{"formula": "CsHgBr3", "sg": "P3_121, #152", "xc": "r2SCAN+rVV10", "electron mass (in the ab plane) [m_e]": 0.54, "electron mass (along c) [m_e]": 0.45}